{"compound": "h-BN", "space_group": "P6₃/mmc, No. 194", "system": "C–Mg complex (C_B–Mg_B), defect charge -1, spin quantum number S = 1/2, quasi-C1 symmetry, lattice fixed at experiment", "method": "HSE06 hybrid DFT", "remark": "this charge is never the stable one", "net unpaired spin on all boron atoms combined [electrons]": 0.42, "net unpaired spin on all carbon atoms combined [electrons]": 0.46, "net unpaired spin on all magnesium atoms combined [electrons]": 0.02, "net unpaired spin on all nitrogen atoms combined [electrons]": 0.11}
{"compound": "rock-salt MgO", "system": "B–B complex (B_Mg–B_Mg), defect charge -1, electron spin 1/2, point symmetry close to C_2v", "method": "DD-PBE0 on HSE06 geometries", "net unpaired spin on all boron atoms combined [electrons]": 0.65, "net unpaired spin on all magnesium atoms combined [electrons]": 0.04, "net unpaired spin on all oxygen atoms combined [electrons]": 0.32}
{"compound": "4H-SiC", "space_group": "P63mc", "system": "B on C's site next to Ga on Si's site, 4H polytype, charge -1, spin 1/2, on the hexagonal site of Si and the quasi-cubic site of C, about Cs symmetry", "method": "HSE06 hybrid DFT", "net unpaired spin on all boron atoms combined [electrons]": 0.42, "net unpaired spin on all carbon atoms combined [electrons]": 0.34, "net unpaired spin on all gallium atoms combined [electrons]": 0.15, "net unpaired spin on all silicon atoms combined [electrons]": 0.09}